First-principles data

[r²SCAN] hexagonal Mo1 P1(11-20) surface (P-6m2), slab thickness = 9.6 Å: E_surf = 2.6 J/m^2
[GGA-PBE] monoclinic Al1 Ga1 In1 P3(010) surface (Cm), slab thickness = 4.0 Å: E_surf = 0.6 J/m^2
[GGA-PBE] chalcopyrite MgSiN2(110) surface (I-42d), slab thickness = 8.2 Å: E_surf = 2.0 J/m^2
[GGA-PBE] trigonal Cd2 S1 Se1(11-20) surface (P3m1), slab thickness = 6.4 Å: E_surf = 0.3 J/m^2
[GGA-PBEsol] orthorhombic Hg2 Te3 Zn1(010) surface (Imm2), slab thickness = 13.8 Å (remark: doubtful: it includes the strain energy of another functional's geometry): E_surf = 0.2 J/m^2
[LDA] trigonal Al1 In1 N2(11-20) surface (P3m1), slab thickness = 8.3 Å (remark: doubtful: it includes the strain energy of another functional's geometry): E_surf = 1.7 J/m^2
[GGA-PBE] chalcopyrite CuInSe2(110) surface (I-42d), slab thickness = 6.1 Å: E_surf = 0.3 J/m^2
[PET-OMAD-S (machine-learned potential)] rhombohedral Al2 As5 Ga1 In2(11-20) surface (R3m), slab thickness = 6.3 Å: E_surf = 0.6 J/m^2